Calculated properties

## Cs2MgMnH6 (P-3m1)
r2SCAN results
NN Mn–H separation: 1.71 Å
NN Mg–H separation: 1.99 Å
NN Cs–H separation: 3.14 Å

## HgI2Na2S (Cmcm)
r2SCAN+rVV10 results
NN Hg–S separation: 2.36 Å
NN Na–S separation: 2.90 Å
NN Na–I separation: 3.14 Å

## Ba8In4NSr (I4/m)
r2SCAN results
NN Ba–N separation: 2.66 Å
NN Sr–N separation: 2.92 Å
NN Ba–In separation: 3.58 Å

## HfNiPdZn (I-4m2)
r2SCAN results
NN Hf–Ni separation: 2.72 Å
NN Hf–Pd separation: 2.72 Å
NN Ni–Zn separation: 2.72 Å

## Ba3Cu4Si2 (C2/m)
r2SCAN results
NN Cu–Si separation: 2.35 Å
NN Ba–Cu separation: 3.20 Å

## Ir5La (P6/mmm)
r2SCAN results
distance between nearest iridium atoms: 2.65 Å
NN La–Ir separation: 3.09 Å

## C12H10AgN5O3 (P-1)
r2SCAN+rVV10 results
NN C–H separation: 1.08 Å
NN O–N separation: 1.25 Å
distance between nearest nitrogen atoms: 1.31 Å
NN C–N separation: 1.34 Å
NN Ag–N separation: 2.18 Å

## Br2Cl6OsTl3 (C2/m)
r2SCAN+rVV10 results
NN Os–Cl separation: 2.30 Å
NN Tl–Cl separation: 3.11 Å
NN Tl–Br separation: 3.15 Å

## SrNiPaS3 (Cmcm)
r2SCAN results
NN Ni–S separation: 2.28 Å
NN Pa–S separation: 2.72 Å
NN Sr–S separation: 3.00 Å

## AgPt7 (Fm-3m)
r2SCAN results
NN Pt–Ag separation: 2.79 Å
distance between nearest platinum atoms: 2.79 Å

## BiPd12Sn3 (P4/mmm)
r2SCAN results
distance between nearest palladium atoms: 2.81 Å
NN Pd–Sn separation: 2.81 Å
NN Pd–Bi separation: 2.85 Å

## Ag3Sc2Zn4 (P-3m1)
r2SCAN results
distance between nearest zinc atoms: 2.52 Å
NN Ag–Zn separation: 2.69 Å
NN Sc–Zn separation: 2.75 Å